Computed values

r²SCAN on r²SCAN+rVV10 geometries predicts that a surface Zn atom (bonded to 3 O, and to Cl of the adsorbate; 1.3 Å below the adsorbate-free surface's top heavy atom) beside the adsorbed product of the step O-H* + GaCl3 → O-GaCl2* + HCl on hydroxylated (0001) surface of wurtzite ZnO with 5.6 bridging OH groups per nm² (surface coverage 0.92 nm⁻²) (remark: the slab has an unscreened polarization field; the product may have lower forms) has a Bader atomic charge q(Zn) in the electronic ground state of 1.25 e and a Q_Bader of Zn (final state, incl. core-hole charge) of 1.82 e.